[HSE06] trigonal hafnium zirconium platinum selenide HfZrPtSe6 (No. 156), antimony on the selenium site (Sb_Se) (site 6 of 6), site fraction 1/24 (remark: doubtful: it includes the strain energy of another functional's geometry): substitutional energy = 0.93 eV
[r2SCAN] rhombohedral hafnium niobium titanium carbide HfNbTi3C5 (No. 160), tungsten on the titanium site (W_Ti) (site 3 of 3), site fraction 1/12: substitutional energy = 1.78 eV
[r2SCAN] hexagonal intermetallic CoNi7 (No. 187), copper on the nickel site (Cu_Ni) (site 1 of 3), site fraction 1/21: substitutional energy = 0.05 eV
[r2SCAN+D3(BJ)] orthorhombic beryllium zinc selenide BeZnSe2 (No. 33), chlorine on the selenium site (Cl_Se) (site 1 of 2), site fraction 1/16 (remark: doubtful: it includes the strain energy of another functional's geometry): substitutional energy = 1.71 eV
[r2SCAN] foordite (tin niobate), tantalum on the niobium site (Ta_Nb), site fraction 1/8: substitutional energy = -0.69 eV
[r2SCAN] trigonal magnesium mercury zinc sulfide MgHg2Zn5S8 (No. 156), aluminum on the zinc site (Al_Zn) (site 4 of 5), site fraction 1/15: substitutional energy = 0.42 eV
[BEEF-vdW] magnesium heptaboride (MgB7) (Imma, #74), zinc incorporated on the boron sublattice (site 1 of 5), site fraction 1/28: substitutional energy = 3.96 eV
[PBEsol] triclinic intermetallic Ag7Al3 (No. 2), tin on the aluminum site (Sn_Al) (next to 12 Ag), site fraction 1/9: substitutional energy = 0.38 eV